Computed values

Zinc incorporated on the aluminum sublattice (next to 6 Al and 8 Ru) in Ru3CuAl4 (space group Pmmm) (substituted fraction x = 1/16) was studied in r²SCAN, where its energy of substitution equals 1.7 eV.

Within GGA-PBEsol, selenium incorporated on the sulfur sublattice in CsYbS2 (space group P63/mmc) (substituted fraction x = 1/16) is found to have an energy of substitution of 0.3 eV.